DFT results

Formula  Symmetry  System  Functional  Result
orthorhombic SrCaZnAsP  Cmc2_1  positive charge carriers (holes)  HSE06+SOC  Seebeck coefficient at 900 K and a carrier concentration of 1e+18 cm⁻³ 617 uV/K; Seebeck coefficient at 900 K and a carrier concentration of 1e+19 cm⁻³ 421 uV/K; Seebeck coefficient at 900 K and a carrier concentration of 1e+20 cm⁻³ 235 uV/K; Seebeck coefficient at 900 K and a carrier concentration of 1e+21 cm⁻³ 97 uV/K
α-BaZn2As2  -  n-type carriers  HSE06+SOC  Seebeck coefficient at 900 K and a carrier concentration of 1e+18 cm⁻³ -423 uV/K; Seebeck coefficient at 900 K and a carrier concentration of 1e+19 cm⁻³ -345 uV/K; Seebeck coefficient at 900 K and a carrier concentration of 1e+20 cm⁻³ -168 uV/K